First-principles data

| Crystal | Symmetry | Method | Result |
|---|---|---|---|
| Gd3Ru2Ge3 | Cmcm, orthorhombic | r2SCAN | field gradient Vzz (Ru) -5.23 ×10²¹ V/m²; field gradient's asymmetry (Ru) 0.47; quadrupole coupling size (Ru) 58.2 MHz; highest NQR line (Ru) 16.8 MHz |
| RbTlI2 | P4/mmm, tetragonal | r²SCAN+rVV10 | field gradient Vzz (Rb) 0.27 ×10²¹ V/m²; field gradient's asymmetry (Rb) 0.00; quadrupole coupling size (Rb) 0.885 MHz; highest NQR line (Rb) 0.442 MHz; field gradient Vzz (Tl) 0.01 ×10²¹ V/m²; field gradient's asymmetry (Tl) 0.00 |
| Zr4FeZn3 | P4/mmm | r2SCAN | field gradient Vzz (Fe) -0.62 ×10²¹ V/m²; field gradient's asymmetry (Fe) 0.00 |
| BaPdGa | P2_13, cubic | r2SCAN | field gradient Vzz (Ba) -2.84 ×10²¹ V/m²; field gradient's asymmetry (Ba) 0.00; quadrupole coupling size (Ba) 16.2 MHz; highest NQR line (Ba) 8.10 MHz; field gradient Vzz (Pd) 10.9 ×10²¹ V/m²; field gradient's asymmetry (Pd) 0.00 |
| Sc8PTe3Se3 | R-3m | r2SCAN | field gradient Vzz (P) -0.16 ×10²¹ V/m²; field gradient's asymmetry (P) 0.00; field gradient Vzz (Te) 4.66 ×10²¹ V/m²; field gradient's asymmetry (Te) 0.30; field gradient Vzz (Se) -1.62 ×10²¹ V/m²; field gradient's asymmetry (Se) 0.08 |
| Sr6Ag5Sn | Cmmm, orthorhombic | r2SCAN | field gradient Vzz (Sn) -6.38 ×10²¹ V/m²; field gradient's asymmetry (Sn) 0.59 |
| Rh4InSb3 | Pm, monoclinic | r2SCAN | field gradient Vzz (In) 6.18 ×10²¹ V/m²; field gradient's asymmetry (In) 0.72; quadrupole coupling size (In) 115 MHz; highest NQR line (In) 18.4 MHz |
| V2Ir9Pt | P4/mmm, tetragonal | r2SCAN | field gradient Vzz (V) -0.12 ×10²¹ V/m²; field gradient's asymmetry (V) 0.00; quadrupole coupling size (V) 0.156 MHz; highest NQR line (V) 0.034 MHz |
| TiFe4Au | F-43m, cubic | r2SCAN | field gradient Vzz (Ti) 0.00 ×10²¹ V/m²; field gradient Vzz (Fe) -7.64 ×10²¹ V/m²; field gradient's asymmetry (Fe) 0.00; field gradient Vzz (Au) 0.00 ×10²¹ V/m² |
| La2NiSiN | P2_1/m, monoclinic | r2SCAN | field gradient Vzz (N) -0.50 ×10²¹ V/m²; field gradient's asymmetry (N) 0.81; quadrupole coupling size (N) 0.245 MHz; highest NQR line (N) 0.233 MHz |
| α-Tl4CrI6 | - | r²SCAN+U+rVV10 | field gradient Vzz (Tl) -3.97 ×10²¹ V/m²; field gradient's asymmetry (Tl) 0.92; field gradient Vzz (Cr) 7.12 ×10²¹ V/m²; field gradient's asymmetry (Cr) 0.00; quadrupole coupling size (Cr) 25.8 MHz; highest NQR line (Cr) 12.9 MHz |
| CmPoCl | Pnma, orthorhombic | r²SCAN+rVV10 | field gradient Vzz (Po) -14.2 ×10²¹ V/m²; field gradient's asymmetry (Po) 0.23; field gradient Vzz (Cl) 3.29 ×10²¹ V/m²; field gradient's asymmetry (Cl) 0.47; quadrupole coupling size (Cl) 6.50 MHz; highest NQR line (Cl) 3.37 MHz |